DFT results

r²SCAN+rVV10 gives KAgSn (space group #139) a magnetic moment per atom of 0.00 μ_B/atom.
r2SCAN gives Ca2AlGe2 (space group Immm) a magnetic moment per atom of 0.00 μ_B/atom.
r2SCAN gives GaNbO$_{3}$ (space group #12) a magnetic moment per atom of 0.00 μ_B/atom.
vdW-DF3-opt2 predicts that Nb$_{2}$PdTe$_{6}$ (space group #12) has a magnetic moment per atom of 0.00 μ_B/atom.
r²SCAN+rVV10 predicts that BaZn$_{2}$(AsO$_{4}$)$_{2}$ (space group #14) has a magnetic moment per atom of 0.00 μ_B/atom.
r2SCAN gives Lu3AlO6 (space group R-3) a magnetic moment per atom of 0.00 μ_B/atom.
r2SCAN gives CaU2O6 (space group P-3m1) (remark: the magnetic order is undecided) a magnetic moment per atom of 0.22 μ_B/atom.
r2SCAN predicts that Mn$_{5}$Ga$_{2}$Si (space group #139) (remark: the magnetic order is undecided) has a magnetic moment per atom of 0.84 μ_B/atom.
r2SCAN predicts that Sr$_{3}$GeO$_{5}$ (space group #140) has a magnetic moment per atom of 0.00 μ_B/atom.
r2SCAN predicts that Ag$_{16}$OsTa$_{15}$O$_{48}$ (space group #148) has a magnetic moment per atom of 0.00 μ_B/atom.
r²SCAN+rVV10 gives scheelite-type hafnium orthosilicate a magnetic moment per atom of 0.00 μ_B/atom.
r2SCAN predicts that α-NbPd$_{3}$ has a magnetic moment per atom of 0.00 μ_B/atom.
r2SCAN predicts that ThFe$_{2}$Co$_{3}$ (space group #65) has a magnetic moment per atom of 1.49 μ_B/atom.
r2SCAN gives Mg3Zr5C (space group P63/mcm) (remark: the magnetic order is undecided) a magnetic moment per atom of 0.07 μ_B/atom.
r²SCAN+rVV10 gives ZnSnBi$_{2}$ (space group #122) a magnetic moment per atom of 0.00 μ_B/atom.
r2SCAN gives Cu$_{2}$ZnTiSe$_{4}$ (space group #31) a magnetic moment per atom of 0.00 μ_B/atom.
r2SCAN gives KLi$_{2}$BN$_{2}$ (space group #139) a magnetic moment per atom of 0.00 μ_B/atom.
r2SCAN predicts that DyMg$_{5}$Sb$_{4}$ (space group #164) (remark: 4f moments left out) has a magnetic moment per atom of 0.00 μ_B/atom.
r2SCAN predicts that LaNiZn$_{4}$ (space group #187) has a magnetic moment per atom of 0.00 μ_B/atom.
r²SCAN+rVV10 gives Mg$_{3}$Pd$_{4}$In$_{2}$ (space group #164) a magnetic moment per atom of 0.00 μ_B/atom.
r²SCAN+rVV10 predicts that CuRuO$_{4}$ (space group #30) has a magnetic moment per atom of 0.00 μ_B/atom.
r2SCAN gives Cs3PO4 (space group Pnma) a magnetic moment per atom of 0.00 μ_B/atom.
r²SCAN+D4 gives AlGeTe$_{3}$ (space group #162) a magnetic moment per atom of 0.00 μ_B/atom.
r2SCAN predicts that TbTa$_{2}$Os$_{2}$ (space group #139) (remark: 4f moments left out) has a magnetic moment per atom of 0.00 μ_B/atom.
r2SCAN gives Bi$_{4}$CdO$_{8}$ (space group #2) a magnetic moment per atom of 0.00 μ_B/atom.
r²SCAN+rVV10 gives BaYIn2 (space group P4/mmm) a magnetic moment per atom of 0.00 μ_B/atom.
r2SCAN gives TiNi$_{6}$Zn$_{5}$ (space group #65) a magnetic moment per atom of 0.00 μ_B/atom.
r²SCANh predicts that Ag$_{2}$GaBS$_{4}$ (space group #82) has a magnetic moment per atom of 0.00 μ_B/atom.
r2SCAN gives LiCu$_{24}$Al$_{7}$ (space group #44) a magnetic moment per atom of 0.00 μ_B/atom.
r²SCAN+rVV10 gives Mg2ZnP2 (space group P3m1) a magnetic moment per atom of 0.00 μ_B/atom.
r²SCAN+rVV10 predicts that GeSiTe$_{3}$ (space group #148) has a magnetic moment per atom of 0.00 μ_B/atom.
HSE06 gives LaSnSbO6 (space group P312) a magnetic moment per atom of 0.00 μ_B/atom.